ordered PdPtCd4Mg0.5Zn1.5 (#42); r2SCAN (remark: doubtful: it includes the strain energy of another functional's geometry); E_mix (ref. PdPtCd4Zn2 and PdPtCd4Mg2, both Pmm2): -3.834 meV/atom